{"formula": "CoPd₂Al₃", "sg": "P4/mmm", "case": "(110)-oriented surface, d_slab = 4.1 Å", "xc": "HSE06", "electronic DOS in a window of about ±0.2 eV centered on the Fermi energy [states/eV per atom]": 0.178, "near-EF spin polarization [%]": 25.09, "maximum local spin moment [μ_B]": 1.844}